Sn-doped Σ13 (510)[001] symmetric tilt grain boundary in bcc Mo, one solute atom per 0.76 nm² by RPBE (remark: the same calculation in r2SCAN missed its lab check) => segregation energy from a substitutional site in bulk Mo (negative if bound) (most stable site) -1.18 eV
(001)Si/SiO2 structure (model no. 3), Si atom (bonded to 1 F at 1.61 Å and 3 Si at 2.36 to 2.42 Å; bonded to the added F; 0.8 Å into the Si from the interface) at a Si dangling bond (backed by three Si) with added F (charge 0; 0.1 Å into the Si from the interface) in a stack by r²SCAN ΔSCF on HSE06 geometries (remark: atoms' shifts narrowly missed their lab check; one small model of the interface; the frozen core made Si's shifts 12% too large in test molecules) => core-level Si 2p binding-energy shift (relative to the mean line inside the Si without the defect) 1.23 eV
clean (0001) facet of Ru, reaction Ru(EtCp)2 → C14H17Ru* + H* (by C-H scission; Ru(EtCp)2 = bis(ethylcyclopentadienyl)ruthenium) at a full inhibitor layer of isopropanol (bound by iPrOH → C3H7O* + ½ H2; 3.8 per nm²), 1.57 nm² cell, gas at 10 Pa by transition-state theory on optB88-vdW//r²SCAN+rVV10 (remark: not checked against measurements; an unconfirmed saddle; the inhibitors move aside, over an unknown barrier; with estimated vibrations) => Arrhenius activation energy of the reaction from the adsorbed state (250 °C) 1.06 eV, log10 of the rate constant of the reaction from the adsorbed state in s⁻¹ (250 °C) 2.6, log10 of the reverse rate constant in s⁻¹ (250 °C) 7.5, log10 of the reaction probability per collision (250 °C) -9.0
non-crystalline In–Ga–Zn oxide with [In]:[Ga]:[Zn] = 4:1:1, O atom (bonded to 2 In and 1 Ga; 3.23 Å from the defect) at interstitial H (charge -1; as a hydroxyl; nearest metals In at 2.5 Å, Zn at 2.6 Å, In at 2.7 Å, In at 2.7 Å and In at 3.0 Å) by HSE06 on r²SCAN geometries (remark: such values missed their lab check; a learned potential made the glass; it may ionize in a larger cell; metals trap two of the electrons, and in HSE06 such forms are almost never as stable as charge +1) => quadrupole coupling C_Q of ¹⁷O 3.78 MHz
interstitial H in non-crystalline Ga-Zn oxide of metal ratio Ga:Zn = 2:1, 168-atom sample no. 8 by DFT-r2SCAN (remark: a learned potential made the glass; not checked against measurements; the RPA puts such levels lower in energy) => transition level below conduction band (+1/-1, between each charge's most stable site, counting only the hydride at -1) -0.31 eV, transition level below conduction band (+1/-1, between each charge's most stable site) -0.25 eV
Si0.5Ge0.5(100)-(2×1) with the dangling bond of each dimer atom saturated by one H, tetrakis(dimethylamido)hafnium adsorbed, 1.22 nm² cell by transition-state theory on rev-vdW-DF2//r²SCAN+rVV10 (remark: not checked against measurements; one random arrangement of the alloy) => log10 of the rate constant of molecular desorption in s⁻¹ (150 °C) 12.6
electron-impact polar dissociation of SnO gas to O⁻ + Sn⁺ by CCSD(T)//ωB97X-D3(BJ) (remark: not checked against measurements) => thermochemical threshold energy at 0 K 11.22 eV
non-crystalline In–Ga–Zn oxide with [In]:[Ga]:[Zn] = 1:3:2, Ga atom (bonded to 4 O; 3.95 Å from the defect) at an O vacancy (charge 0; the missing O was bonded to 1 In, 1 Ga and 2 Zn; nearest metals Ga at 1.4 Å, Zn at 1.4 Å, In at 2.5 Å, Zn at 2.7 Å and Zn at 3.4 Å) by HSE06 on r²SCAN geometries (remark: such values missed their lab check; a learned potential made the glass) => quadrupole coupling C_Q of ⁷¹Ga 19.8 MHz
the gas-phase reaction In(OiPr)3 → In(OH)(OiPr)2 + propene by transition-state theory on ωB97M(2)//PBE0-D3(BJ) (remark: not checked against measurements) => log10 of the high-pressure rate constant in s⁻¹ (200 °C) -13.6, log10 of the high-pressure rate constant in s⁻¹ (300 °C) -8.6, log10 of the high-pressure rate constant in s⁻¹ (400 °C) -5.1
Ca/Ti co-substituted GaN in the layered hexagonal phase, kept flat, with cation-site fractions of 4.17% and 4.17%, respectively, stress-free, one quasi-random Ga44Ca2Ti2N48 cell by r²SCAN+rVV10 => volume per cation site 22.52 Å³, c/a ratio 1.398
amorphous In-Ga oxide (In:Ga = 3:1), Ga atom (bonded to 4 O; 3.19 Å from the defect) at interstitial H (charge -1; as a hydroxyl; nearest metals In at 2.5 Å, In at 2.5 Å, In at 2.8 Å, In at 3.0 Å and In at 3.1 Å) by HSE06 on r²SCAN geometries (remark: such values missed their lab check; a learned potential made the glass; it may ionize in a larger cell; metals trap two of the electrons, and in HSE06 such forms are almost never as stable as charge +1; includes a lasting rearrangement of the glass; the sign means little, as η is near 1) => quadrupole coupling C_Q of ⁷¹Ga 18.6 MHz
amorphous HfO2 with a surface OH concentration of 6.7 per nm², reaction O-H* + Hf(NMe2)4 → O-Hf(NMe2)3* + HNMe2 (first ligand exchange), 1.19 nm² cell by rev-vdW-DF2//r²SCAN+rVV10 (remark: not checked against measurements; one patch of a glass that a learned potential made) => adsorption energy before reaction (negative if bound) -1.83 eV, reaction energy (from the separated reactants to the separated products) -1.76 eV, reaction energy (from the separated reactants to the separated products, at the best site found) -2.04 eV, reaction energy (from the separated reactants to the adsorbed products, before desorption) -2.69 eV, desorption energy of the gaseous product 0.94 eV
Sc-doped polar orthorhombic HfO2 (Pca2₁) with Sc on 6.25% of cation sites and charge-compensating vacancies on 1.56% of O sites, (111) film at +3% biaxial strain, one quasi-random Hf30Sc2O63 cell by DFT-r2SCAN (remark: not checked against measurements) => mean static permittivity (at fixed strain) 29.7, static permittivity normal to the film (at fixed strain) 26.6, mean optical permittivity 4.63, static permittivity along the long axis a (at fixed strain) 20.4, static permittivity along b (at fixed strain) 30.1, static permittivity along the polar axis c (at fixed strain) 38.6
Σ9 (771)/(-5-57)[1-10] asymmetric tilt grain boundary in rock-salt TiN by DFT-r2SCAN (remark: not checked against measurements; a lower structure may exist) => work of separation 3.51 J/m²
AlH3(N(CH3)3) adsorbed on the Rh(111) surface by r²SCAN+rVV10//rev-vdW-DF2 (remark: the same calculation in rev-vdW-DF2 missed its lab check; the slab's lower magnetic state isn't used) => adsorption energy (negative if bound) -4.65 eV, formation energy (against Al(s), CH4(g), NH3(g) and H2(g)) -1.72 eV
amorphous SiO2 with a surface OH density of 4.1 nm⁻², N atom (in a molecule with no bond to the surface; bonded to 2 C and Sn; accepting an H bond from O) of intact adsorbed Sn(NMe2)4, coverage 0.69 per nm² by HSE06 ΔSCF on r²SCAN+rVV10 geometries (remark: its lab check passed, but had no case like this; one small patch, and a learned potential made the glass; the surface is metastable, as it has a lower form; at best metastable, as a reacted form is lower) => core-level N 1s binding energy (from the vacuum level of the adsorbate-free surface, calibrated to one measured line) 404.85 eV
polar orthorhombic (Pca21) HfO2 with Al on 3.12% of the cation sites and V on 3.12% of the cation sites, stress-free, one quasi-random Hf30AlVO64 cell by r²SCAN+rVV10 => effective coordination number of O 3.3, mean bond length of O 2.103 Å
a stack of amorphous Al2O3 between Mo(110) electrodes, interface 1 by DFT-HSE06 (remark: one small model of the interface; this method failed its lab check) => electron barrier from the Fermi level to the oxide's CBM 1.88 eV
GaN, germanium substitutional on nitrogen (Ge_N), net spin 2 μB at charge +1 and 1 μB at charge 0 by DD-r²SCAN (remark: such barriers missed their lab check, and real ones can be far lower) => Marcus capture barrier (electron capture at charge +1) 1.17 eV, Marcus capture barrier (hole capture at charge 0) 0.44 eV
Pb2ZrTiO6 [R3m], carbon substitutional on oxygen (C_O), on the 9b site with 1 Zr + 1 Ti + 1 Pb neighbours at a mean 2.19 Å by DFT-HSE06 => highest stable charge 6 e, lowest stable charge -2 e
reaction SiI3N(C(CH3)(NCH3))(CH3)* → Me-amd* + SiI3* on Sc/Si-terminated ScSi(010) (axes c < a < b), Me-amd: N,N'-dimethylacetamidinate by RPBE//rev-vdW-DF2 (remark: it probably has a faster way to split; only an estimate, as no saddle converged; a reactant or product has no intact minimum) => energy of the transition state relative to the gas-phase reactant -0.40 eV
the reaction W(CH3)Cl4* → WCl4* + CH3* on W(110) by harmonic transition-state theory on RPBE//rev-vdW-DF2 => log10 of the forward rate constant in s⁻¹ (200 °C) 8.0, log10 of the forward rate constant in s⁻¹ (300 °C) 8.9, log10 of the forward rate constant in s⁻¹ (400 °C) 9.5, log10 of the backward rate constant in s⁻¹ (300 °C, per site at unit coverages) 4.5
gas-phase dissociative ionization e⁻ + GeH3(OMe) → GeH2(OMe) + H⁺ + 2 e⁻ by ωB97M-V//ωB97X-D3(BJ) (remark: not checked against measurements) => thermochemical threshold energy at 0 K 16.93 eV
interface between two C40 VSi2(0001) slabs with 7 interfacial Cl atoms per nm², listed from the bottom up, close-packed rows parallel by DFT-PBEsol (remark: the same calculation in r2SCAN missed its lab check; an idealized interface) => work of separation (at the weakest cut) 0.46 J/m²